Simulation summary

amorphous Al₂O₃ on the (001) surface of bixbyite In₂O₃, O atom (bonded to 1 Fe at 2.07 Å and 3 In at 2.16 to 2.20 Å; bonded to the added Fe; 5.1 Å into the bixbyite In2O3 from the interface) at Fe on In's site with added H (charge +1; spin moment 5 μB; 3.8 Å into the bixbyite In2O3 from the interface) in a stack
functional: r2SCAN ΔSCF on HSE06 geometries
remark: atoms' shifts narrowly missed their lab check; one small model of the interface; the mean of any spin-split line
O 1s BE shift vs. the same atom without the defect: 0.44 eV

4H-SiC (P6₃mc, hexagonal), complex of N replacing C and a Si antisite on the C site, 4H polytype, charge +1, on the C site with 4 Si at 1.89 Å and the C site with 4 Si at 1.88 to 1.90 Å, atom: C with 4 Si at 1.88 to 1.91 Å, 3.0 Å from the defect
functional: HSE06 ΔSCF on r2SCAN geometries
remark: such values missed their lab check
C 1s XPS chemical shift vs. the equivalent site in the defect-free crystal: 0.58 eV
C 1s core-level shift with respect to the site-averaged pristine bulk value: 0.60 eV

h-BN, complex of Al replacing B and O replacing N, at the measured lattice, charge 0, spin 1/2, about Cs symmetry, nucleus: N with 3 B at 1.45 to 1.51 Å and 1 Al at 2.26 Å, 1.51 Å from the atom with the most spin
functional: r2SCAN on HSE06 geometries
¹⁴N nuclear quadrupole coupling constant: 0.82 MHz
N↑ − N↓ in the atom's Voronoi cell: 0.087 electrons

bare Cu(111) surface, band of the N-C stretch of C bonded to two C and N (mixed with the C-C stretch of CH bonded to two C; one mode per cell) at the reacting site after the step aniline → NHPh* + H* (aniline dissociates at a bond to H), computational cell 0.9 nm² in area
functional: r2SCAN+rVV10
remark: not checked against measurements; the product may have lower forms
infrared intensity per cell for polarization perpendicular to the surface: 1.9 km/mol

cation-codoped polar orthorhombic HfO₂ containing Y (12.5% of cation sites) and Mo (6.25% of cation sites), zero stress, single Hf₂₆Y₄Mo₂O₆₄ SQS cell, homogeneous polarization switching with polar and spacer layers interchanged
functional: r2SCAN+rVV10
remark: not checked against measurements; another path to the same state is lower
ΔE_sw (switching barrier): 73.2 meV per formula unit

a Si dangling bond (backed by three C) with added NH2 near the interface of SiO2 on the polar faces of 4H-SiC (model 3), 0.7 Å into the 4H-SiC from interface 1, the Si face, (0001), of 4H-SiC against SiO2
functional: r2SCAN
remark: one site in one model; the site was built around H, so may be tight; a lower structure may be missing; its depth differs with its charge; not checked against measurements
passivation reaction energy (negative if exothermic) exchanging atoms with N2 molecules and H2 molecules (Fermi level at mid-gap of 4H-SiC): -3.00 eV
reaction energy for defect + NH₃ → passivated defect + 1/2 H₂ (negative if exothermic), Fermi level at midgap of 4H-SiC: -2.01 eV

missing O atom with added H near the Al₂O₃-on-In-terminated-InP(001) interface, 0.1 Å into the amorphous Al2O3 from interface 1, the upper cation-terminated (001) face of InP against Al2O3
functional: r2SCAN
remark: one site in one model; includes a wider rearrangement of the stack; a lower structure may be missing; the passivant doesn't stay bonded at the defect; a nearby site is lower; a lower state of another sort isn't counted; not checked against measurements
H dissociation energy to an interstitial site 4.4 Å into a-Al₂O₃, E_F at the InP VBM (positive if bound): 0.55 eV

gas-phase oxidative addition Pt(CH₃)₂(COD) + PH₃ → PtH(CH₃)₂(PH₂)(COD), cod: 1,5-cyclooctadiene
functional: ωB97X-D3(BJ)
S(TS) − S(separated reactants) at 298 K and 1 bar on the singlet spin surface: -167.4 J/(mol K)
ΔZPE‡ (singlet, relative to separated reactants): 7.8 kJ/mol

diamond cubic Si (Fd-3m), Bi on Si's site next to interstitial Si, in its lowest form at each charge
functional: DD-r2SCAN
V_rel (q = 0): 27.2 Å³
min. slope of formation energy vs. (001) biaxial tensile strain across orientational variants of the defect, charge 0: -327 meV/%
largest (most positive or least negative) strain derivative of the formation energy among defect orientations, (001) biaxial tension, q = 0: 17 meV/%
lowest slope of formation energy vs. tensile strain among defect orientations, uniaxial stress along [110], charge 0: -197 meV/%
highest slope of formation energy vs. tensile strain among defect orientations, uniaxial stress along [110], charge 0: 9 meV/%

gas-phase ion-pair formation e⁻ + Zr(OMe)4(OMe2) → Zr(OMe)4⁻ + Me2O⁺ + e⁻
functional: B2GP-PLYP-D3(BJ)//ωB97X-D3(BJ)
remark: not checked against measurements
thermodynamic threshold energy at 0 K: 10.92 eV

ordered In₀.₂₅Al₀.₇₅As (P-43m, cubic), Ni replacing In, chemically ordered alloy, growth conditions giving the lowest formation energy, Δμ(Ni) = -0.36 eV, Δμ(In) = -0.55 eV with respect to elemental Ni and In
functional: r2SCAN with HSE06 band edges
remark: an unsure finite-size correction; not checked against measurements
formation energy at the VBM for charge state -3: 6.83 eV

elementary step CH₃OH* → CH₃O* + H* on Ru(10-15) precovered with 1.8 cyclopentadienyl groups per nm², slab area 1.69 × 10⁻¹⁴ cm² per cell
functional: r2SCAN+rVV10//rev-vdW-DF2
remark: the same calculation in rev-vdW-DF2 missed its lab check on clean surfaces' barriers; any barrier to entering the layer is left out
transition-state energy referenced to the vapor-phase reactant: -0.33 eV

β-Ga₂O₃, complex of Zn replacing Ga and Zr replacing Ga, charge state 0, at the Ga site coordinated by 6 O at 1.94–2.07 Å
functional: r2SCAN
net Bader charge of one gallium atom located 4.5 Å from the centre of the defect: 2.00 e
net Bader charge of one gallium atom located 4.7 Å from the centre of the defect: 2.00 e

cation-codoped polar orthorhombic HfO₂ containing Sr (3.12% of cation sites) and W (3.12% of cation sites), σ = 0, Hf₃₀SrWO₆₄ SQS (one configuration), lowest path found for P reversal of 32 f.u., no constraint on the path
functional: HSE06 on r2SCAN+rVV10 geometries
remark: not checked against measurements; its saddle is one of uniform reversal
ΔE_sw (switching barrier): 43.9 meV per formula unit

shorted capacitor of wurtzite Al0.67Sc0.33N (0001) on Al(111) and under Ru(0001), 8 cation planes thick, ordered alloy with zigzag chains of the rarer cation, fcc Al and hcp Ru strained to fit the film, abrupt single-domain model, polarized toward the top interface, at the interface that the polarization points toward
functional: r2SCAN+rVV10
remark: not checked against measurements; an electrode reconstructed
interfacial Al–Ru contact density (Al in the film, Ru in the electrode): 15.7 per nm²
minimum d(Al–Ru) across the interface (film Al, electrode Ru): 2.60 Å
mean contact distance between the film's aluminum and the electrode's ruthenium atoms: 2.86 Å
interfacial Sc–Ru contact density (Sc in the film, Ru in the electrode): 14.5 per nm²
minimum d(Sc–Ru) across the interface (film Sc, electrode Ru): 2.76 Å
mean contact distance between the film's scandium and the electrode's ruthenium atoms: 3.23 Å

gas-phase oxidative addition of PH₃ to Ru(CO)₃ to form RuH(PH₂)(CO)₃
functional: collision theory for hard spheres 5 Å across
remark: not checked against measurements; no saddle was found, and the real rate may be far lower; may be far slower at low pressure
log10 of the upper-bound bimolecular rate constant in cm³/(molecule·s) at 100 °C (high-pressure limit): -9.4
log10 of the upper-bound bimolecular rate constant in cm³/(molecule·s) at 200 °C (high-pressure limit): -9.3
log10 of the upper-bound bimolecular rate constant in cm³/(molecule·s) at 300 °C (high-pressure limit): -9.3
log10 of the upper-bound bimolecular rate constant in cm³/(molecule·s) at 400 °C (high-pressure limit): -9.3

monoclinic ZrO₂ (P2₁/c, monoclinic), Zn replacing Zr, spin-polarized, total moment 1 μB at charge state -1 and 0 μB at charge state -2
functional: HISS
remark: one charge is never the lowest (negative U); the host also self-traps holes; such values missed their lab check
vertical photoluminescence energy for hole capture at charge -2: 0.24 eV
E_abs for hole photoemission to the valence band from q = -1 (vertical): 3.21 eV

free-standing (001) slab of tetragonal (P42/nmc) HfO₂ with 2 cation layers, 2 adsorbed H₂O per face per 25 Å² surface unit cell, indices based on a 3.6 × 3.6 × 5.2 Å unit cell
functional: one-shot HSE06 on r2SCAN+rVV10 orbitals and geometries
remark: not checked against measurements; it may have no barrier to the lower form; the bare film was held to its symmetry; sensitive to the arrangement of H; only metastable
ionisation potential shift relative to the clean slab (measured from the bulk valence band maximum, averaged over the two faces): -2.00 eV

zircon (ZrSiO₄), interstitial C (Cᵢ) diffusion, path: the lowest for long-range travel along one line, charge -2
functional: r2SCAN
remark: a rival form or path lies close; not checked against measurements
migration barrier at a hydrostatic volumetric strain of -1.5%: 1.399 eV
migration barrier at a hydrostatic volumetric strain of +1.5%: 1.764 eV
migration energy at -2% biaxial strain in the (001) plane: 1.018 eV
migration energy at +2% biaxial strain in the (001) plane: 2.090 eV
diffusion barrier for the most favourable orientation under uniaxial [100] loading, strain -1%: 1.397 eV
diffusion barrier for the most favourable orientation under uniaxial [100] loading, strain +1%: 1.656 eV

HCl-modified (3.4 nm⁻²) reconstructed a-Si₃N₄ surface with NH₂ and NH, recoil ejection of Cl from the surface, kick along the outward normal to the Cl atom, which has no covalent bonds to the surface and lies 1.36 Å below the highest atom, 1.16 nm² cell at 0 K
functional: r2SCAN+rVV10 on r2SCAN geometries
remark: not checked against measurements; it's an ion on the surface but leaves neutral, so this includes moving an electron; a learned potential made the glass
single-point removal energy of neutral Cl with no geometry optimization: 5.39 eV

decomposition of chemisorbed or physisorbed SiHI₂ to surface-bound SiHI and I on Co/Si-terminated CoSi₂(110)
functional: RPBE//rev-vdW-DF2
remark: not checked against measurements
reaction energy at infinite separation of the adsorbed species: -0.13 eV

Cd in place of Zn at the 180° domain wall on (21-30) in wurtzite ZnO, an IDB* with a kink every 2½ cells, whose step moves those kinks, charge 0, one defect per 89 Å² of wall
functional: r2SCAN+rVV10
remark: not checked against measurements
defect-to-DW binding energy (positive means attraction): 0.040 eV
absolute energy difference between the two domains: 0.000 eV

bulk ZnSe (F-43m) in which 3.12% of the zinc sites are occupied by lithium (impurity density 6.9×10²⁰ cm⁻³), periodic neutral impurities, r2SCAN lattice of the undoped host, spin-orbit coupling neglected
functional: r2SCAN
remark: the same calculation in HSE06 missed its lab check
increase in the optical gap ΔE_g,opt (undoped host, rigid bands, equal hole density): 0.272 eV
optical effective mass of the undoped host at the same hole concentration in the rigid-band approximation: 0.695 m_e
unscreened plasma energy of the undoped host in the rigid-band approximation at the same hole concentration: 1.17 eV

a single Zn adatom on Ta(100)
functional: r2SCAN+rVV10
remark: this method missed its lab check on barriers
adatom migration barrier for hopping in the most favourable direction: 0.742 eV